At the DD-RSH-CAM level, substitutional Ta on the Si site (TaSi) in Si2CN4 (space group Aea2) (remark: a charge may not be stable; a further charge may be stable; the carriers may be the host's own; this method missed its lab check) shows a minimum stable charge q_min of -4 e.

At the DD-RSH-CAM level, Si at an interstitial site (Si_i) in rhombohedral Bi2Te3 (space group R-3m) (remark: a lower state may be missing; this method missed its lab check) shows a minimum stable charge q_min of 0.00 e.

According to HSE06 hybrid DFT, Co at an interstitial site (Co_i) in polar orthorhombic ZrO2 (remark: a lower state may be missing; a charge may not be stable; a further charge may be stable; this method missed its lab check) has a minimum stable charge q_min of -3 e.

At the r2SCAN with HSE06 band edges level, substitutional Sc on the Y site (ScY) in rhombohedral YOF (space group R-3m) (remark: the carriers may be the host's own; a charge may not be stable; a further charge may be stable) shows a minimum stable charge q_min of -2 e.

According to HSE06 hybrid DFT, Ce on Hf's site in HfO2 (space group Pca21) (remark: a charge may not be stable; the carriers may be the host's own; a further charge may be stable; not checked against measurements) has a minimum stable charge q_min of -2 e.

At the r2SCAN with HSE06 band edges level, substitutional La on the Sn site (LaSn) in ordered inverse spinel SnZn2O4 (space group P4_122) (remark: this method missed its lab check) shows a minimum stable charge q_min of -1 e.

According to r2SCAN with HSE06 band edges, N at an interstitial site (N_i) in Al3InP4 (space group P-43m) (an ordered alloy) (remark: a lower state may be missing) has a minimum stable charge q_min of -1 e.

According to HSE06 hybrid DFT, substitutional Mo on the Ge site (MoGe) in Ge4Se3S (space group P-1) (an ordered alloy, on the 2i site with 1 S + 2 Se neighbours at a mean 2.53 Å) (remark: a charge may not be stable) has a minimum stable charge q_min of -2 e.

At the DD-RSH-CAM level, substitutional Fe on the Si site (FeSi) in hafnon (HfSiO4) (remark: a charge may not be stable; a further charge may be stable; the carriers may be the host's own; this method missed its lab check) shows a minimum stable charge q_min of -4 e.

At the HSE06 hybrid DFT level, substitutional Mo on the Mg site (MoMg) in Zn3MgSe4 (space group P-43m) (an ordered alloy) (remark: a charge may not be stable) shows a minimum stable charge q_min of -1 e.

At the HSE06 hybrid DFT level, substitutional Ag on the Al site (AgAl) in Al3YN4 (space group Cm) (an ordered alloy, on the 2a site with 4 N neighbours at a mean 1.96 Å) shows a minimum stable charge q_min of -2 e.

At the r2SCAN with HSE06 band edges level, interstitial F in cubic Sc2O3 (space group Ia-3) (remark: a lower state may be missing; a further charge may be stable) shows a minimum stable charge q_min of -1 e.

At the r2SCAN+rVV10 with HSE06 band edges level, substitutional Pt on the Mg site (PtMg) in ZnMgSe2 (space group P-4m2) (an ordered alloy) shows a minimum stable charge q_min of -2 e.

At the DD-RSH-CAM level, interstitial Mn in ZnTe (space group F-43m) (remark: a lower state may be missing; the guest may have taken a host atom's site; this method missed its lab check) shows a minimum stable charge q_min of 0.00 e.

At the HSE06 hybrid DFT level, Ag on Ta's site in ferroelectric LiTaO3 (space group R3c) (remark: a further charge may be stable) shows a minimum stable charge q_min of -4 e.